{"compound": "RbBaSrTlI6", "space_group": "R3", "method": "vdW-DF2", "electron effective mass m* [m₀]": 1.00}
{"compound": "Al7InN5P3", "space_group": "Pm, No. 6", "method": "HSE06", "calculated bandgap energy [eV]": 0.96}
{"compound": "Zn2CaRbKSe4", "space_group": "Cm, No. 8", "method": "GGA-PBEsol", "ε(0)": 10.7}
{"compound": "Nb2SrCaBa2O9", "space_group": "P-3m1, No. 164", "method": "HSE06", "frequency of the highest optical mode at Γ in the computed cell [cm-1]": 850.7}
{"compound": "TaNbAgCl12", "space_group": "P1", "method": "r²SCAN+D3(BJ)", "mean interatomic distance between niobium and its 6 nearest neighbouring atoms [Å]": 2.375}
{"compound": "TaMoAuPt", "space_group": "Pmmm", "system": "on the lattice of TaMoRhPt", "method": "r²SCAN+rVV10", "density of states within about 0.2 eV of the Fermi energy [states/eV per atom]": 0.907, "average band velocity magnitude at E_F [10⁵ m/s]": 3.670}
{"compound": "Ag5Sc", "space_group": "P4/mmm, No. 123", "method": "LDA (VWN)", "density of states within about 0.2 eV of the Fermi energy [states/eV per atom]": 0.436}
{"compound": "Mo2W2ZrC5", "space_group": "P3m1, No. 156", "system": "in the TaW2Mo2C5 lattice", "method": "SCAN", "density of states within about 0.2 eV of the Fermi energy [states/eV per atom]": 0.341}